formula & symmetry & case & functional & quadrupole coupling eQVzz/h of ¹⁴N [MHz] & net spin on the atom (in its Voronoi cell) [electrons] \\
\hline
β-Si3N4 & P63/m & Ti on Si's site next to a vacancy of N, charge 0, spin 1/2, on the N site with 3 Si at a mean 1.73 Å, about Cs symmetry, nucleus: N with 2 Si at 1.71 Å and 1 Ti at 2.00 Å, 2.0 Å from the atom with the most spin & r²SCAN on HSE06 geometries & -1.65 & 0.057 \\